DFT results

Within HSE06 on r2SCAN geometries, an O atom (bonded to 1 In, 1 Ga and 1 Zn; 2.75 Å from the defect) at interstitial H (charge -1; as H on metal; nearest metals Zn at 1.7 Å, In at 1.8 Å, In at 2.8 Å, Ga at 3.3 Å and Zn at 3.5 Å) in a-InGaZnO4 obtained at a quenching rate of 3 K ps⁻¹ (remark: such values missed their lab check; a learned potential made the glass; usually not the lowest form at this charge) is found to have an electric quadrupole coupling constant C_Q of the O-17 nucleus of 5.50 MHz.
Within HSE06 on r2SCAN geometries, an O atom (bonded to 1 In, 1 Ga and 1 Zn at 1.83 to 2.14 Å) in amorphous indium gallium zinc oxide with an atomic ratio of In:Ga:Zn = 1:2:1 (undefected host, quenched structure no. 3) (remark: such values missed their lab check; a learned potential made the glass) is found to have an electric quadrupole coupling constant C_Q of the O-17 nucleus of 4.98 MHz.